Computed values

compound; symmetry; system; functional; remark; result
Sr-hardystonite (strontium zinc silicate); -; -; r²SCAN; -; volume 13.8 Å^3/atom
Na4AgCl5; Immm; interstitial H; r²SCAN+rVV10, against HSE06's band edges; -; "energy separation between the deepest defect level and the nearest band edge 2.09 eV; position of the defect's donor level below E_CBM 2.09 eV; acceptor energy level EA measured from the top of the valence band 2.19 eV; formation energy of H_i⁺ at the VBM 0.43 eV"
Pb3Ti2O7; I4/mmm; atoms: as cut, against: Si; G0W0@r²SCAN; -; computed Eg (G0W0) 2.83 eV
Cu2HgGeTe3S; Cm; -; r²SCAN+rVV10; -; "crystallographic density Dx 6.54 g/cm³; E_hull (compound itself excluded from the hull) 36 meV atom⁻¹; cohesive energy (E_coh) 3.12 eV atom⁻¹"
ThCr2Si2-type SrCo2Si2; I4/mmm; -; r²SCAN; -; volume 16.6 Å^3/atom
monoclinic Hg2Ge2Sb3P; C2; -; r²SCAN+rVV10; -; computed band gap Eg 0.00 eV
KAu3Tl4; P4/mmm; -; r²SCAN; -; volume 28.0 Å^3/atom
HgSnSbP; Cc; -; r²SCAN+rVV10; -; net spin moment 0.00 μB/atom
monoclinic Sn2Te5; C2/m; -; r²SCAN; -; "crystallographic density Dx 5.63 g/cm³; E_hull (compound itself excluded from the hull) 60 meV atom⁻¹; cohesive energy (E_coh) 2.65 eV atom⁻¹"
Ti5VC4; C2/m; (100) surface; r²SCAN; on (100), with the saddle 0.22 eV below the gas; r2SCAN E_act for surface dissociation of H2O (gas-phase initial state) 0.00 eV
monoclinic Ag16CuZn7Sn8Te8S24 (021); Cm; -; r²SCAN+rVV10; -; surface energy 0.58 J/m2
monoclinic HfTi2O6; C2/m; -; r²SCAN+U; -; net spin moment 0.00 μB/atom
Li3TlNb8O22; P1; -; r²SCANh; -; "computed minimum direct energy gap 3.23 eV; computed E_gap with SO coupling 3.17 eV; crystallographic density Dx 5.28 g/cm³; E_hull (compound itself excluded from the hull) 37 meV atom⁻¹"
monoclinic Zn16Si16As15P16N; C2; NM calculation; r²SCANh; -; computed band gap Eg 1.87 eV
Ca7Mg4VO12; P3m1; -; PBE0; -; net spin moment 0.00 μB/atom
CdAu4Ge2S7; Cc; -; the study of doping limits (r²SCAN, against HSE06's band edges); -; n-type doping limit below the conduction band minimum 1.103 eV